crystal & symmetry & case & theory & remark & result & measured \\
\hline
Ca2Ga2Se2S3 & P-3m1 & - & HSE06 & - & E_f -1.43 eV atom⁻¹ & - \\
LiPdAg3 & C2/c & - & r2SCAN+rVV10 & - & net spin moment 0.00 μB per atom & - \\
Ag2W2O7 (silver tungsten oxide) & P-1 & - & r²SCAN & - & depth of the hole polaron level 0.57 eV; hole self-trapping energy 0.21 eV & - \\
Gd-Zn-Bi compound Gd2ZnBi4 & P-4m2 & - & r2SCAN+rVV10 & - & B0 60 GPa & - \\
BaPtGe3 (barium platinum germanide) & I4mm & (102) face & r²SCAN & - & specific surface energy 0.87 J/m² & - \\
Li3Ni4SbO8 & C2/m & - & r2SCAN+U & - & max. atomic moment 1.68 μ_B; magnetisation μ0M 0.31 T; E(lowest non-FM order) − E(FM) -49 meV per magnetic atom & - \\
Mg2GeSiN4 & Pc & - & r²SCAN & - & E_f -1.05 eV atom⁻¹ & - \\
As4Se4 & P21/c & - & G0W0 with the Wannier-Mott model (from r2SCAN) & estimated for the indirect exciton, with the direct one at 1.98 eV, and with the binding by the Wannier-Mott model & calculated optical bandgap at the G0W0/BSE level 1.62 eV & As4Se4 (amorphous): optical gap = 1.55 eV (298 K, glass; edge at 15% transmission, 0.178 cm thick (absorption about 8 cm-1), optical transmission) \\
Cu2Al2SeS3 & C2 & - & HSE06 & - & calculated minimum direct band gap 2.86 eV & - \\
Ni7PdS16 (nickel palladium sulfide) & R-3 & - & r²SCAN & - & net spin moment 0.00 μB per atom & - \\
Hf & Fm-3m & no spin & r²SCAN & - & density 13.27 g cm⁻³; atomization energy per atom 6.34 eV atom⁻¹; density of states at the Fermi energy 1.339 per eV per atom & Hf (P63/mmc): cohesive energy = 619 kJ/mol (0 K); Hf (hcp, P63/mmc): density = 13.3 g/cm³ (298 K) \\
Sn4GeTe4Se & R3m & - & the study of doping limits (r2SCAN+rVV10, against HSE06's band edges) & - & E_CBM − E_pin for n-type doping 0.59 eV; p-type doping limit above the VBM -0.83 eV & - \\
Ba3Zr2O7 & I4/mmm & interstitial Zn & r²SCAN & may include the filling of a band & Zn binding energy (one added atom) -5.89 eV; insertion voltage for a single Zn atom -2.95 V & - \\
ZnGaAsS & R3m & - & G0W0 with spin-orbit coupling & - & calculated VBM–CBM gap 2.11 eV & - \\
C3H3O3N7 (010) & P-1 & - & r2SCAN+rVV10 & - & specific surface energy 0.12 J/m² & - \\
BiAuO2 (bismuth gold oxide) & R-3m & (01-12) face & r²SCAN & - & specific surface energy 0.03 J/m² & - \\
CoAl2O4 & Fd-3m & - & r2SCANh & - & max. atomic moment 2.48 μ_B; magnetisation μ0M 0.00 T; E(lowest non-FM order) − E(FM) -13 meV per magnetic atom & ordered moment = 1.9 μB (spinel, for Co, collinear, along [001]) \\
L10 MnPd & P4/mmm & - & r²SCAN & - & equilibrium crystal shape (ECS) elongation 1.05; degree of flatness of the equilibrium particle shape 1; Wulff-averaged surface energy 1.659 J/m²; formation energy at a particle size of 5 nm -0.347 eV atom⁻¹; sphericity of the equilibrium crystal shape 0.93 & - \\
K2UO4 (potassium uranium oxide) & I4/mmm & (001) face, slab: large & the study of adsorption in HSE06+D4 (starting from r2SCAN's structures) & - & ΔE_ads(CO) at the HSE06-D4 level -0.18 eV & - \\
Ti-Zn-Sn compound Ti6ZnSn & Pm-3 & - & r²SCAN & - & density 5.73 g cm⁻³; energy relative to competing phases 35 meV/atom; atomization energy per atom 4.31 eV atom⁻¹; density of states at the Fermi energy 1.06 per eV per atom & - \\
Ba2LuBiO6 (barium lutetium bismuth oxide) & R-3 & - & r2SCAN+rVV10 & - & equilibrium crystal shape (ECS) elongation 1.05; degree of flatness of the equilibrium particle shape 1; fractional area of the dominant set of symmetry-equivalent faces on the Wulff polyhedron 27 %; Wulff-averaged surface energy 1.33 J/m²; formation energy at a particle size of 5 nm -2.593 eV atom⁻¹; sphericity of the equilibrium crystal shape 0.94 & - \\
Mn3Al4 & Immm & - & r²SCAN & the magnetic order is undecided & net spin moment 0.00 μB per atom & - \\
Y2MoO6 (yttrium molybdenum oxide) & C2/c & interstitial hydrogen atom (H_i) & the study of a defect (r2SCAN, against HSE06's band edges, with one trapped carrier's self-interaction removed) & - & E_f(defect) at EF = (EV + EC)/2 for the most favorable chemical potentials 0.09 eV & - \\
FeB-type LaCu (211) & - & - & r2SCAN+rVV10 & - & vacuum work function 3.06 eV & - \\
Sr6BiO8 (strontium bismuth oxide) & Fm-3m & - & r²SCAN & - & atomic volume 17.9 Å^3/atom & - \\
Ba5In2O2 (barium indium oxide) & C2/m & - & r2SCAN+rVV10 & - & E_f -1.50 eV atom⁻¹ & - \\
MgCd2Se2S & Cmc21 & - & HSEsol & - & calculated VBM–CBM gap 2.36 eV & - \\
Sr-Rh-Zn compound SrRh3Zn2 & P6/mmm & (10-10) face & r2SCAN+rVV10 & - & specific surface energy 1.71 J/m² & - \\
Cs2GeO2 & P-1 & - & r2SCAN+rVV10 & another defect is cheaper & lowest antisite pair formation energy 1.63 eV & - \\
BaMg(SeO3)2 & P21/c & - & HSE06 & - & calculated VBM–CBM gap 5.29 eV & - \\
huntite-type YAl3(BO3)4 & - & - & r²SCAN & - & elastic shear modulus 92 GPa; Young's modulus E 239 GPa & - \\
ZrNbC2 (zirconium niobium carbide) & R-3m & (10-14) face, sites: 2 & RPA, on RPBE's structures & - & E_ads^RPA(CO) -0.09 eV & - \\